Computed values

When Si$_3$Ge$_2$Sn (#8) is calculated with PET-OMat-S (machine-learned potential), the formation energy is 0.10 eV/atom.
We ran PET-OMat-S (machine-learned potential) on Ge$_5$Si$_9$ (#160) and found that its shear modulus (Hill average) is 55.58 GPa, its Young's modulus (Hill average) is 133.6 GPa, its elastic constant C11 is 156.8 GPa, its elastic constant C12 is 38.52 GPa, its elastic constant C13 is 29.02 GPa and its elastic constant C33 is 165.7 GPa.
When Ge substituting for Ga (site 4 of 5) in Ga2PSb (P-4m2) (12.5% Ge) is calculated with DFT-PBEsol, the lattice constant a is 4.154 Å, the lattice constant c is 22.39 Å, the mean distance from the doped site to its 4 nearest neighbours is 2.385 Å and the change in volume per atom is 0.351 %.
When a neutral Al vacancy (4-fold site) in PtCuAl4 (R-3m) (24-atom cell, from the pure elements) is calculated with SevenNet-l3i5 (machine-learned potential) (remark: doubtful: a label or description may not fit the structure that was computed), the formation energy is 2.06 eV.